Within rev-vdW-DF2, CH₃C(CH₂)OH adsorbed on the Ir(211) surface is found to have a shortest C–Ir bond length between adsorbate and surface of 2.14 Å, a shortest O–Ir bond length between adsorbate and surface of 2.26 Å, a d_max(C-C) within the adsorbate of 1.50 Å and an internal C-O bond length of the adsorbate of 1.45 Å.